First-principles data

CsMn2Zn2As3 (P4mm) | r²SCAN | magnetization M: 0.00 μ_B/atom